Simulation summary

r2SCAN+rVV10 with HSE06 band edges gives P-3m1 MgBr2(0001) on F-43m GaAs(111)B a ΔE_v (MgBr2 relative to GaAs) of -3.94 eV and a ΔE_c (MgBr2 relative to GaAs) of 0.217 eV.
r2SCAN+rVV10 with HSE06 band edges gives the KTaO3(110)/BaHfN2(001) heterojunction, lattice match 2 a ΔE_v (KTaO3 relative to BaHfN2) of -3.54 eV and a ΔE_c (KTaO3 relative to BaHfN2) of -2.25 eV.
r2SCAN+rVV10 with HSE06 band edges predicts that the GaAs(100)/RbN3(112) heterojunction has a ΔE_v (GaAs relative to RbN3) of 2.69 eV and a ΔE_c (GaAs relative to RbN3) of -1.56 eV.
r2SCAN+rVV10 with HSE06 band edges gives the Si(100)/monoclinic Ga2O3(100) heterojunction a ΔE_v (Si relative to Ga2O3) of 3.35 eV and a ΔE_c (Si relative to Ga2O3) of 0.294 eV. In experiments on the interface of Si with Ga2O3 (amorphous), the valence band offset is 3.5 eV (Si's edge is the higher, amorphous Ga2O3, by PLD, XPS Kraut method) and the conduction band offset is 0.2 eV (Ga2O3's edge is the higher, amorphous Ga2O3, by PLD, XPS Kraut method).